the aqueous conversion of [Ga(C3H4N2)2(OH)(H2O)3]²⁺ (octahedral, singlet, ligand bound by 2 ring N, protonated at ring N ×2) to [Ga(C3H4N2)2(OH)(H2O)2]²⁺ (trigonal bipyramidal, singlet, ligand bound by 2 ring N, protonated at ring N ×2), balanced by liquid water; ligand, in any protonation state: pyrazole by r²SCAN-D4/SMD//B3LYP-D4 with no outer waters (remark: not checked against measurements) → standard free energy change ΔG° at 25 °C 14.9 kJ/mol